With HISS, we obtain for inverse perovskite Sc3InN (-3.6% strain along [110], no Poisson relaxation) (remark: without LO-TO splitting) an ω_max(Γ) of 539 cm^-1.

Calculations on Mn5Pd [P4/mmm] with DFT-PBEsol (remark: doubtful) yield a polycrystalline shear wave velocity of 3.321 km/s and a θD from the mean sound velocity of 485.7 K.

With DFT-PBEsol, we obtain for orthorhombic lanthanum gallate [Pnma, orthorhombic] a lowest optical-branch frequency at the BZ center (negative for an imaginary mode) of 75.14 cm^-1.

Calculations on NaAlHf2O6 [R3] with HISS+SOC yield a mean atomic volume of 11.4 Å^3/atom.